With DFT-PBEsol, we obtain for NaPS2 in C2/c, no. 15 a hole conductivity effective mass (directional harmonic mean) of 1.265 m_0.